r2SCAN meta-GGA gives monoclinic Au2Ni4Si7 (#12) an electron occupation of the 3d subshell per nickel atom of 8.9, a centre of gravity of the occupied Ni 3d states with respect to the Fermi energy of -3.37 eV, an electron occupation of the 5d subshell per gold atom of 9.6, a centre of gravity of the occupied Au 5d states with respect to the Fermi energy of -5.41 eV, an electron occupation of the 3p subshell per silicon atom of 2.9 and a centre of gravity of the occupied Si 3p states with respect to the Fermi energy of -4.85 eV.